Calculated properties

With r²SCAN, we obtain for VZrGe (space group P4/nmm) a relative change in magnetic moment per unit volumetric strain, (dM/M)/(dV/V) of 7.27 and a bulk modulus B of 136 GPa.
Calculations on Ga2CoLa (space group Cmmm) with r²SCAN yield a relative change in magnetic moment per unit volumetric strain, (dM/M)/(dV/V) of 1.59 and a bulk modulus B of 83.9 GPa.
Calculations on GdNi9In2 (space group P4/mbm) with r²SCAN yield a relative change in magnetic moment per unit volumetric strain, (dM/M)/(dV/V) of 0.83 and a bulk modulus B of 154 GPa.
Calculations on Zn5Cu4Fe (space group P4/mmm) with r²SCAN yield a relative change in magnetic moment per unit volumetric strain, (dM/M)/(dV/V) of 0.58 and a bulk modulus B of 133 GPa.
With r2SCAN+U, we obtain for Cr4Mn3BaO12 (space group Im-3) a relative change in magnetic moment per unit volumetric strain, (dM/M)/(dV/V) of 0.27 and a bulk modulus B of 211 GPa.
Calculations on Ga2La3Ca (space group Pmc2_1) with r²SCAN yield a relative change in magnetic moment per unit volumetric strain, (dM/M)/(dV/V) of 8.18 and a bulk modulus B of 37.6 GPa.
With r²SCAN, we obtain for GaZnIrMn (space group F-43m) a relative change in magnetic moment per unit volumetric strain, (dM/M)/(dV/V) of 0.52 and a bulk modulus B of 166 GPa.
Calculations on Ni16Cr6Si7 G phase with r²SCAN yield a relative change in magnetic moment per unit volumetric strain, (dM/M)/(dV/V) of 0.82 and a bulk modulus B of 186 GPa.
With r²SCAN, we obtain for MoMnFeAl (space group F-43m) a relative change in magnetic moment per unit volumetric strain, (dM/M)/(dV/V) of 1.49 and a bulk modulus B of 149 GPa.
With r2SCAN+rVV10, we obtain for FeSrP (space group P4/nmm) a relative change in magnetic moment per unit volumetric strain, (dM/M)/(dV/V) of 0.57 and a bulk modulus B of 36.3 GPa.
With r²SCAN, we obtain for RuLa2N3 (space group Immm) a relative change in magnetic moment per unit volumetric strain, (dM/M)/(dV/V) of 0.98 and a bulk modulus B of 153 GPa.
Calculations on MoThB4 (space group Cmmm) with r²SCAN yield a relative change in magnetic moment per unit volumetric strain, (dM/M)/(dV/V) of 3.27 and a bulk modulus B of 225 GPa.